formula & functional & ⟨V$_{Bader}$⟩(Ir) [Å^3] & ⟨V$_{Bader}$⟩(P) [Å^3] \\
\hline
antifluorite Ir$_{2}$P & r2SCAN meta-GGA & 16.3 & 10.2 \\